r²SCAN predicts that TiNbGaC (P-6m2) (remark: metallic, and in good metals electrons carry most of the heat) has an electronic heat conductivity λe at 300 K by the Wiedemann–Franz–Lorenz law of 24 W m⁻¹ K⁻¹, a Pugh's ratio B/G of 1.50, a speed of sound (longitudinal) of 7.04 km/s, a transverse speed of sound of 4.18 km/s, a Debye velocity of 4.63 km/s, a Debye temperature TD of 572 K and a minimum lattice thermal conductivity of 1.5 W m⁻¹ K⁻¹. r²SCAN predicts that Sc2S (P63/mmc) has a calculated E_gap of 0.00 eV.